DFT results

With HISS, we obtain for an O vacancy near the interface of amorphous Al2O3 on amorphous InGa3Zn2O8 (5.1 Å into the amorphous Al2O3 from interface 2, total charge 0, reaction: the O vacancy + H2 → 2 H on its cations) (remark: one path at one site in one model; the reactants have a lower arrangement; not checked against measurements) an energy change from the isolated neutral site and gaseous H2 to the initial state of 0.59 eV.

With HISS, we obtain for an O vacancy near the interface of amorphous SiO2 on amorphous InGaZnO4 (0.3 Å into the amorphous SiO2 from interface 1, total charge 0, reaction: the O vacancy + H2 → 2 H on its cations) (remark: one path at one site in one model; may include a change elsewhere in the stack; not checked against measurements) an energy change from the isolated neutral site and gaseous H2 to the initial state of 0.45 eV, an apparent activation energy relative to the separated neutral site and gas-phase H2 of 1.77 eV and an EFS − E(site⁰) − E(H2, gas) of -0.82 eV.